DFT results

PBE+D3(BJ) predicts that Nb2O5 in P21/m (+2.4% uniaxial strain along [100], other dimensions held) has an average nearest-neighbor distance of 1.846 Å, a minimum first-shell coordination distance d_min of O of 1.717 Å and a longest O–neighbour distance in the first coordination sphere of 2.188 Å.
PBEsol gives KAgTe in P4/nmm (+1.5% uniaxial strain along [100], other dimensions held) an average nearest-neighbor distance of 3.084 Å, a minimum first-shell coordination distance d_min of Te of 2.882 Å and a longest Te–neighbour distance in the first coordination sphere of 2.908 Å.
PBEsol predicts that cubic Cu3O4 in Fd-3m (constrained to the Co3O4 lattice) has an average nearest-neighbor distance of 1.868 Å and a Cu-site bond distance averaged over the first neighbor shell of 1.907 Å.
PBEsol predicts that a sheet of W4Te3S5 (+0.75% biaxial strain in its plane) has an average nearest-neighbor distance of 2.491 Å, an out-of-plane distance between the outermost atoms of 3.468 Å, a minimum first-shell coordination distance d_min of W of 2.372 Å and a longest W–neighbour distance in the first coordination sphere of 2.825 Å.
PBE predicts that trigonal Zr2TiN3 in P-3m1 (constrained to the HfZr2N3 lattice) has an average nearest-neighbor distance of 2.275 Å and a ⟨d⟩ from the Ti site to its 6 NNs of 2.233 Å.
PBEsol predicts that 4H-germanium (+3.38% shear, axes [1-100] and [0001]) has an average nearest-neighbor distance of 2.453 Å, a minimum first-shell coordination distance d_min of Ge of 2.451 Å and a longest Ge–neighbour distance in the first coordination sphere of 2.480 Å.
PBE+D3(BJ) predicts that NbSe2 in R-3m (on the lattice of NbS2) has an average nearest-neighbor distance of 2.560 Å and a ⟨d⟩ from the Se site to its 3 NNs of 2.560 Å.
PBE predicts that a 2D sheet of V2SbPSe6 has an average nearest-neighbor distance of 2.426 Å, an out-of-plane distance between the outermost atoms of 3.493 Å, an a of 6.554 Å and a ⟨d⟩ from the V site to its 6 NNs of 2.590 Å.
PBEsol predicts that a sheet of HfSn2S5Se (+1.2% biaxial strain in its plane) has an average nearest-neighbor distance of 2.564 Å, an out-of-plane distance between the outermost atoms of 3.050 Å, a minimum first-shell coordination distance d_min of Sn of 2.560 Å and a longest Sn–neighbour distance in the first coordination sphere of 2.671 Å.
rev-vdW-DF2 gives GeS in Pnma (on the lattice of GeSe) an average nearest-neighbor distance of 2.436 Å and a ⟨d⟩ from the S site to its 3 NNs of 2.499 Å.
PBE gives Fe4CoNi in Amm2 (+2.25% shear strain between [010] and [100]) an average nearest-neighbor distance of 2.448 Å, a minimum first-shell coordination distance d_min of Co of 2.448 Å and a longest Co–neighbour distance in the first coordination sphere of 2.901 Å.
PBEsol predicts that Rb2CaZnF6 in P4/mmm (on the lattice of K2CaZnF6) has an average nearest-neighbor distance of 2.236 Å and a ⟨d⟩ from the Rb site to its 12 NNs of 3.006 Å.
PBE predicts that trigonal MgPbSSe in P3m1 (constrained to the PbCdSSe lattice) has an average nearest-neighbor distance of 2.680 Å and a ⟨d⟩ from the Mg site to its 4 NNs of 2.638 Å.
PBEsol predicts that rhombohedral ordered GaP0.5Sb0.5 in R3m (constrained to the In2PSb lattice) has an average nearest-neighbor distance of 2.588 Å and a ⟨d⟩ from the Ga site to its 4 NNs of 2.688 Å.
PBE predicts that a 2D sheet of germanium monotelluride has an average nearest-neighbor distance of 2.737 Å, an out-of-plane distance between the outermost atoms of 3.043 Å, an a of 4.238 Å, a b of 4.372 Å and a ⟨d⟩ from the Te site to its 3 NNs of 2.829 Å.
r2SCAN gives hessite (silver(I) telluride) (+1.6% biaxial strain parallel to (010), zero out-of-plane strain) an average nearest-neighbor distance of 2.899 Å, a minimum first-shell coordination distance d_min of Te of 2.892 Å and a longest Te–neighbour distance in the first coordination sphere of 3.228 Å.
PBEsol gives hexagonal NiZr6Te2 in P-62m (+3.6% biaxial strain parallel to (0001), zero out-of-plane strain) an average nearest-neighbor distance of 2.847 Å, a minimum first-shell coordination distance d_min of Zr of 2.628 Å and a longest Zr–neighbour distance in the first coordination sphere of 3.363 Å.
PBE gives orthorhombic NiPtCo in Imm2 (+2% biaxial strain parallel to (001), zero out-of-plane strain) an average nearest-neighbor distance of 2.595 Å, a minimum first-shell coordination distance d_min of Pt of 2.590 Å and a longest Pt–neighbour distance in the first coordination sphere of 2.706 Å.
r2SCAN gives tetragonal V3B2 in P4/mbm (+1.5% shear, axes [001] and [100]) an average nearest-neighbor distance of 2.077 Å, a minimum first-shell coordination distance d_min of B of 1.787 Å and a longest B–neighbour distance in the first coordination sphere of 1.787 Å.
PBE predicts that RbLaSn2O6 in P4/mmm (on the lattice of RbLaTi2O6) has an average nearest-neighbor distance of 2.128 Å and a ⟨d⟩ from the Sn site to its 6 NNs of 1.995 Å.
PBE gives tetragonal AlIn2As3 in I-4m2 (constrained to the In2AlP3 lattice) an average nearest-neighbor distance of 2.486 Å and a ⟨d⟩ from the As site to its 4 NNs of 2.513 Å.
PBE+D3(BJ) predicts that hexagonal MoSnS4 in P-6m2 (constrained to the TiMoS4 lattice) has an average nearest-neighbor distance of 2.458 Å and a ⟨d⟩ from the Sn site to its 6 NNs of 2.504 Å.
PBE predicts that a 2D sheet of Ga2SeTe2 (constrained to the Sb2SeTe2 lattice) has an average nearest-neighbor distance of 2.798 Å, an out-of-plane distance between the outermost atoms of 6.217 Å and a ⟨d⟩ from the Ga site to its 6 NNs of 2.905 Å.
PBE gives rhombohedral TiCd2GeO6 in R3 (constrained to the Mg2TiGeO6 lattice) an average nearest-neighbor distance of 1.897 Å and a ⟨d⟩ from the Cd site to its 6 NNs of 2.225 Å.
PBE predicts that orthorhombic AlGaNAs in Pmm2 (+2.25% biaxial strain parallel to (001), zero out-of-plane strain) has an average nearest-neighbor distance of 2.148 Å, a minimum first-shell coordination distance d_min of As of 2.417 Å and a longest As–neighbour distance in the first coordination sphere of 2.441 Å.
PBE+D3(BJ) gives TaMoS2Se2 in P-6m2 (-3% biaxial strain in the (0001) plane, other dimensions held) an average nearest-neighbor distance of 2.481 Å, a minimum first-shell coordination distance d_min of Se of 2.556 Å and a longest Se–neighbour distance in the first coordination sphere of 2.556 Å.
PBEsol gives ZrSi5N8 in I-4 (on the lattice of GeSi5N8) an average nearest-neighbor distance of 1.728 Å and a ⟨d⟩ from the Zr site to its 4 NNs of 1.960 Å.
PBE predicts that GaAl2N2P in P21 (+3% uniaxial strain along [100], other dimensions held) has an average nearest-neighbor distance of 2.027 Å, a minimum first-shell coordination distance d_min of P of 2.365 Å and a longest P–neighbour distance in the first coordination sphere of 2.388 Å.
PBEsol gives orthorhombic TaBiSr2O6 in Amm2 (+4.5% shear, axes [001] and [100]) an average nearest-neighbor distance of 2.085 Å, a minimum first-shell coordination distance d_min of Bi of 2.210 Å and a longest Bi–neighbour distance in the first coordination sphere of 2.412 Å.
PBEsol gives monoclinic PtHf3Si4 in Pm (constrained to the Ti3PtSi4 lattice) an average nearest-neighbor distance of 2.454 Å and a ⟨d⟩ from the Hf site to its 7 NNs of 2.622 Å.
rVV10 predicts that trigonal Ga2AsI in P3m1 (constrained to the Ga2PI lattice) has an average nearest-neighbor distance of 2.670 Å and a ⟨d⟩ from the As site to its 3 NNs of 2.442 Å.
PBEsol predicts that Ta3V7Si6 in P-62m (on the lattice of Ta3V7Ge6) has an average nearest-neighbor distance of 2.523 Å and a ⟨d⟩ from the Si site to its 11 NNs of 2.656 Å.